First-principles data

At the r²SCAN+SOC level, the (11-20) surface of BaYZn2Ge2 (space group P-3m1) (6.4 Å film) shows a work function of 3.64 eV.

According to r²SCAN, the (100) surface of Y2CuSe (space group Cmcm) (3.9 Å film) has a surface energy of 1.23 J/m2.